Simulation summary

PtNi₃ (I4/mmm, no. 139), spins ferromagnetic
functional: PBEsol
density of states N(E) averaged over approximately E_F ± 0.4 eV: 1.498 states/eV per atom
degree of spin polarisation around E_F: -48.80 %
largest on-site spin moment: 0.659 Bohr magnetons

NiPtIr₁₂ (P-1, no. 2)
functional: PBEsol
density of states N(E) averaged over approximately E_F ± 0.4 eV: 1.058 states/eV per atom

TaMoCN (P3m1), P3m1 order with 19% unlike pairs
functional: r2SCAN
density of states N(E) averaged over approximately E_F ± 0.4 eV: 0.375 states/eV per atom
configurational energy relative to the ordered P3m1 structure containing 12% unlike pairs: 11.80 meV atom⁻¹

Ti3MoAl2 (Cmmm), +1.5% biaxial strain in the (100) plane
functional: r2SCAN
density of states N(E) averaged over approximately E_F ± 0.4 eV: 0.570 states/eV per atom
E_strain: 5.697 meV atom⁻¹
mean in-plane stress (negative in compression): 4.063 GPa

FePtCu (Imm2, no. 44), spins up-up-down
functional: MS-PBEl
density of states N(E) averaged over approximately E_F ± 0.4 eV: 0.675 states/eV per atom
degree of spin polarisation around E_F: -10.29 %
largest on-site spin moment: 3.097 Bohr magnetons
energy relative to the FM-initialized state: 145.1 meV per Fe atom

Sn5Pb4Si3 (P3m1), +3% biaxial strain in the (11-20) plane, other dimensions held
functional: PBEsol
density of states N(E) averaged over approximately E_F ± 0.4 eV: 0.293 states/eV per atom
E_strain: 17.00 meV atom⁻¹
mean in-plane stress (negative in compression): 2.631 GPa

Sc₅HfN₆ (C2/m, no. 12), -1.5% uniaxial strain along [100], other dimensions held
functional: r2SCAN
density of states N(E) averaged over approximately E_F ± 0.4 eV: 0.120 states/eV per atom
E_strain: 4.013 meV atom⁻¹
applied uniaxial stress (σ > 0 for tension): -7.167 GPa

TiSn₃S₄Te₄ (C2, no. 5)
functional: PBEsol
density of states N(E) averaged over approximately E_F ± 0.4 eV: 0.408 states/eV per atom

Ba₂Ru₃O₈ (C2/m, no. 12)
functional: optB88-vdW
density of states N(E) averaged over approximately E_F ± 0.4 eV: 0.667 states/eV per atom

In₂B₄PSb₅ (P3m1, no. 156)
functional: HLE17
density of states N(E) averaged over approximately E_F ± 0.4 eV: 0.342 states/eV per atom

InGa5AsBi5 (P3m1)
functional: rSCAN
density of states N(E) averaged over approximately E_F ± 0.4 eV: 0.075 states/eV per atom

ZrTa₂Fe₃ (P4/mmm, no. 123), spins alternating (100) planes
functional: PBEsol
density of states N(E) averaged over approximately E_F ± 0.4 eV: 0.894 states/eV per atom
largest on-site spin moment: 0.948 Bohr magnetons
energy difference E − E(FM start): 11.13 meV per Fe atom

TaNb₅C₆ (R32, no. 155)
functional: r2SCAN
density of states N(E) averaged over approximately E_F ± 0.4 eV: 0.410 states/eV per atom

Hf₃ZrSe₃Te₅ (P3m1, no. 156), at 3 GPa
functional: r2SCAN
density of states N(E) averaged over approximately E_F ± 0.4 eV: 0.212 states/eV per atom

YPtSiGe (Cmcm)
functional: AM05
density of states N(E) averaged over approximately E_F ± 0.4 eV: 0.303 states/eV per atom

In₂BiO₅ (C2/c, no. 15)
functional: AM05
density of states N(E) averaged over approximately E_F ± 0.4 eV: 0.266 states/eV per atom